Calculated properties

Formula & Symmetry & Case & Theory & Remark & Result \\
\hline
C₃H₁₂NNaO₈P₂ & P1̄ & electron self-trapping & r²SCAN+rVV10 & no self-trapped carrier was found & polaron stabilization energy 0.00 eV \\
scheelite-type RbIO₄ & - & self-trapped hole polaron & r2SCAN meta-GGA & - & polaron stabilization energy 1.09 eV; height of the level above the top of the valence band 3.04 eV; energy cost of the lattice distortion 1.95 eV; hopping barrier 0.18 eV \\